{"formula": "m-ZrO2", "case": "substitutional Cl on the O site paired with substitutional N on the O site, charge -1, spin 1/2, on the O site with 4 Zr at a mean 2.21 Å and the O site with 3 Zr at a mean 2.09 Å, about C1 symmetry, nucleus: Zr with 7 O at 2.06 to 2.30 Å, 5.56 Å from the atom with the most spin", "xc": "PBEsol on HSE06 geometries", "remark": "not checked against measurements", "e²qQ/h (⁹¹Zr) [MHz]": -24.9}